Simulation summary

- BN (F-43m), C on B's site next to a vacancy of B, charge 0, spin 1, about Cs symmetry, nucleus: B with 4 N at 1.52 to 1.59 Å, 3.05 Å from the atom with the most spin, mean of 2 alike: DD-PBE0 on HSE06 geometries a_iso(¹¹B) -7.06 MHz, A_dip(¹¹B) (A∥ = A_iso + 2A_dip) 1.40 MHz, C_Q(¹¹B) -0.41 MHz, net spin within the atom's Voronoi cell -0.003 electrons
- ZrSiO4 (I41/amd), La on Zr's site next to interstitial H, charge -1, spin 1/2, about C1 symmetry, nucleus: O with 1 H at 0.99 Å, 1 Si at 1.68 Å, 1 Zr at 2.36 Å and 1 La at 2.57 Å, 2.36 Å from the atom with the most spin: DD-PBE0 on HSE06 geometries (remark: this charge is never the stable one; the sign means little, as η is near 1) ¹⁷O quadrupole coupling constant -6.29 MHz
- WSi2 (I4/mmm), C trapped at a vacancy of Si, C next to 1 Si and 4 W: r2SCAN C vibrational energy ħω (lowest of three modes, frozen host lattice) 38 meV, C vibrational energy ħω (middle of three modes, frozen host lattice) 47 meV, highest vibrational mode energy ħω of C (host atoms fixed) 47 meV
- monoclinic ZrO₂, Cl-Nb pair (ClO–NbZr), charge +1, spin 1/2, on the O site with 3 Zr at a mean 2.09 Å, about C1 symmetry, nucleus: Cl with 1 Nb at 2.37 Å, 2 Zr at 2.45 to 2.62 Å and 3 O at 2.63 to 2.70 Å, part of the defect, 2.37 Å from the atom with the most spin: HSE06 (remark: the sign means little, as η is near 1) ³⁵Cl nuclear quadrupole coupling constant e²qQ/h -13.0 MHz, asymmetry parameter of the electric-field-gradient (EFG) tensor 0.91
- Hf diffusion along the Σ5 (310)[001] symmetric tilt grain boundary in fcc Cu: r2SCAN (remark: this method missed its lab check) Hf–V pair migration energy along [001] (Cu sites) 1.56 eV, Hf–V pair migration energy along [1-30] (Cu sites) 1.61 eV
- cubic Au (#225), freestanding 0.71-nm-thick (111)-oriented thin film, 3 atomic planes, ordered array of 6.8 F adatoms per nm² on the upper surface: r2SCAN adsorbate height h_F measured from the film's topmost atom 1.56 Å, shortest F(ads)–Au interatomic distance 2.21 Å
- SiO2 on Si0.75Ge0.25(001) strained to Si, O atom (bonded to 2 Si at 1.65 to 1.66 Å with an angle of 147°; 2.5 Å from the defect's centre; 1.2 Å into the amorphous SiO2 from the interface) at a Si dangling bond (backed by two Si and one Ge, a model of the Pb1 centre) with added OH (charge 0; 0.2 Å into the amorphous SiO2 from the interface) in a stack: r²SCAN ΔSCF on HSE06 geometries (remark: atoms' shifts narrowly missed their lab check; one small model of the interface; the alloy is an ordered stand-in) O 1s CLS vs. mean BE inside defect-free a-SiO₂ -0.26 eV
- Cu on an Al site at the Al-terminated θ-CuAl₂(001)/N-terminated WC-type TaN(0001) coincidence interface, one antisite atom per 1.08 nm², 3:15 coincidence of surface cells, 15° rotation, TaN strained by 0.1% and -3.7%: RPBE (remark: not checked against measurements; an idealized interface, with no sites tried inside the TaN) ΔE_seg for the lowest-energy segregation site, bulk CuAl₂ substitutional reference (negative = attractive) -0.61 eV
- amorphous-phase Al₂SiO₅, reaction Al-O + H2 → Al-H + H-O of one molecule with one Al-O bond, scission of a representative 1.74 Å bond, with 4 O around the attacked aluminum and 3 Al around the leaving oxygen, whose other bonds lie 100° and 129° from it: r²SCAN on r²SCAN+rVV10 geometries (remark: barely checked against measurements; a learned potential made the glass; other bonds change too; probably about 0.2 eV too low, to judge by coupled cluster on molecules; the search is unsure in glasses with a metal; the attacked bond doesn't fully break; a higher saddle may lie on the way) energy of the transition state with respect to the separated reactants (free molecule and glass) 2.66 eV, barrier to reaction from the molecule's energetically most favourable state beside the bond 1.47 eV
- C (Fd-3m), Be on C's site next to a vacancy of C, charge +1, spin 1/2, about Cs symmetry, nucleus: C with 4 C at 1.52 to 1.56 Å, 3.99 Å from the atom with the most spin, mean of 4 alike: r²SCAN on HSE06 geometries (remark: may not be the lowest state of this charge) net spin within the atom's Voronoi cell 0.015 electrons
- a-HfO₂ (6.7 OH/nm²), Ta atom (in Cl4Ta; bonded to 4 Cl, and to 2 O of the surface) of the adsorbed product of the step O-H* + TaCl5 → O-TaCl4* + HCl, adsorbate coverage of 0.84 per nm²: r²SCAN on r²SCAN+rVV10 geometries (remark: one small patch, and a learned potential made the glass; the product may have lower forms) ground-state Bader charge of Ta 2.69 e, final-state partial charge on Ta from Bader analysis, including the charge of the core hole 2.46 e, screening electrons gained by the adsorbate with the core hole (Bader count, which overstates charge transfer) 0.47
- decomposition of HCHO* to HCO* + H* over Ir(111) in the presence of coadsorbed cyclopentadienyl (Cp) at 1.9 nm⁻², surface cell area 1.61 nm²: RPBE//rev-vdW-DF2 (remark: the layer has a lower arrangement that the search missed; the saddle is mainly another motion than the bond's breaking) activation energy (E_a) relative to the adsorbed reactant state 0.06 eV, E_a,rev (from separately adsorbed products) 0.70 eV